Calculated properties

Crystal & Case & Functional & Remark & Result \\
\hline
O-deficient site (V_O) with added N close to the a-Al₂O₃/a-InGaZnO₄ interface & 2.0 Å into the a-Al₂O₃ from interface 2 & HSE & one site in one model; this method missed its lab check & isotropic part of the 14N hyperfine tensor at the atom with the largest spin, charge state 0 28.9 MHz \\
O-deficient site (V_O) with added N close to the a-HfO₂/a-InGa₃Zn₂O₈ interface & 5.8 Å into the a-HfO₂ from interface 1 & HSE & one site in one model; this method missed its lab check & isotropic part of the 14N hyperfine tensor at the atom with the largest spin, charge state +4 34.0 MHz \\